NaAgClBr (R3m), (0001) plane strained biaxially by +2% by PBE+D3 → volume per atom 24.1 Å3/atom
PbGe3Se4 (Pm), -1.5% biaxial strain in the (001) plane by rev-vdW-DF2 → volume per atom 24.3 Å3/atom
TaNb3C2N2 (Pmm2), (100) plane strained biaxially by -2.25%, remaining dimensions unchanged by DFT-PBE (remark: doubtful: the k-mesh, or the interpolation on it, may be too coarse) → density of states within about 0.2 eV of the Fermi energy 0.431 states/eV per atom
GeSn2N4 (Pm), under an applied pressure of 2 GPa by DFT (r2SCAN) → theoretical Eg 0.95 eV
NaLiC2 (C2) by PW91 → electron effective mass 0.95 mₑ
AgLiClBr (P3m1), (10-10) plane strained biaxially by +2% by PET-OMAD-S (machine-learned potential) → volume per atom 24.9 Å3/atom
CrMoN2 (P-3m1) by SevenNet-l3i5 (machine-learned potential) → shear modulus (VRH average) 117.2 GPa, VRH Young's modulus 308.1 GPa, C11 385.2 GPa, C12 196.9 GPa, C13 179.7 GPa, C33 675.1 GPa
GeSi8C3 (Cm), uniaxial [001] strain of +2% by DFT-PBE → d_max from C to its first coordination shell 2.007 Å
Au3Ga3Sn2 (Pmm2) by revTPSS (remark: doubtful: it includes the strain energy of another functional's geometry) → ΔEf 0.03 eV per atom
stishovite (SiO2) by DFT (LDA) (remark: doubtful: it includes the strain energy of another functional's geometry) → relative energy E_rel (reference: Imma structure) -192.7 meV atom⁻¹
Bi2Sb2S3Te3 (Cm), (010) plane strained biaxially by +1% by PBE+D3(BJ) → length of lattice vector a 19.68 Å, length of lattice vector b 4.113 Å, c 7.214 Å, density 6.538 g/cm^3, average nearest-neighbor distance 2.827 Å, shortest Sb–X distance (X in the first shell) 2.702 Å
MgZn (Pm-3m) by DFT-PBEsol → density of states within about 0.2 eV of the Fermi energy 0.330 states/eV per atom, average Fermi velocity 13.01 10⁵ m/s